DFT results

Within r2SCAN+U, vanadium(III) oxyfluoride (VOF) (space group Fdd2) is found to have a magnetization M of 0.00 μ_B/atom.
Within r2SCAN, Ca₅VP₄ (space group Pmc2₁) is found to have a magnetization M of 0.00 μ_B/atom.
Within r2SCAN+rVV10, PtIn₂GeS₅ (space group C2/m) is found to have a magnetization M of 0.00 μ_B/atom.
ScAuSi (space group F-43m) was studied in r2SCANh, where its magnetization M equals 0.00 μ_B/atom.